| Crystal | Symmetry | Functional | Result |
|---|---|---|---|
| CuZn2GaS4 | I-4 | HSE06 | calculated band gap 2.52 eV |
| LiBi3O6 | R3, No. 146 | r2SCAN+D4 | volume 14.0 Å³ per atom |
| GdSBr | P2_1/c, No. 14 | r2SCAN | calculated band gap 2.70 eV |
| MoCoB | P-62m, No. 189 | r2SCAN | bulk modulus 300 GPa |